First-principles data

| Crystal | Symmetry | System | Functional | Remark | Result |
|---|---|---|---|---|---|
| 4H-SiC | P63mc | Si-site In, 4H polytype, hexagonal (h) Si site, charge -1, no free-carrier scattering, 1e20 defects/cm³, averaged over directions | r2SCAN + T-matrix and Boltzmann transport | this method missed its lab check on dopants that give free carriers; the defect's scattering is probably a little low | lattice contribution to thermal conductivity at 300 K including boundary scattering with L_b = 20 nm 25.7 W/m·K; lattice contribution to thermal conductivity at 300 K including boundary scattering with L_b = 100 nm 54.9 W/m·K; lattice contribution to thermal conductivity at 300 K including boundary scattering with L_b = 1000 nm 88.4 W/m·K |
| ZnInGaO4 | R3m | Ti on In's site, ordered model, charge +1, no free-carrier scattering, 1e20 defects/cm³, averaged over directions | PBEsol (partly with r2SCAN force constants) + T-matrix and Boltzmann transport | the same calculation in r2SCAN missed its lab check on dopants that give free carriers; the defect's scattering is probably a little low; the change in the bonds probably reaches beyond the atoms calculated; the real, disordered material conducts heat much less well | lattice thermal conductivity κ_L at 300 K including only the force-constant perturbation of the defect 20.9 W/m·K |
| sapphire (Al2O3) | - | Al-site In, neutral, 1e20 defects/cm³ | HSE06 (partly with r2SCAN force constants) + T-matrix and Boltzmann transport | the same calculation in r2SCAN missed its lab check | κ_L (⊥ c, 300 K) 27.6 W/m·K; c-axis lattice thermal conductivity κ_L at 300 K 28.3 W/m·K |
| C | Fd-3m | substitutional Zn impurity, charge -2, no free-carrier scattering | PBEsol (partly with r2SCAN force constants) + T-matrix and Boltzmann transport | the same calculation in r2SCAN missed its lab check on dopants that give free carriers; from a small supercell, whose images affect the defect strongly | κ_L at 300 K with 1 × 10¹⁷ defects/cm³ 2290 W/m·K; phonon thermal conductivity at 300 K and a defect density of 1 × 10¹⁸ cm⁻³ 2140 W/m·K; phononic thermal conductivity at 300 K with 1 × 10¹⁹ defects per cubic centimetre 1500 W/m·K; κ_latt(300 K) at a defect concentration of 1×10²⁰ cm⁻³ 569 W/m·K |
| wurtzite AlN | P63mc | averaged over directions | HSE06 (partly with r2SCAN force constants) + Boltzmann transport (3- and 4-phonon scattering) | only informally compared with measurements | lattice thermal conductivity κ_pure at 300 K (no phonon-isotope scattering) 341 W/m·K |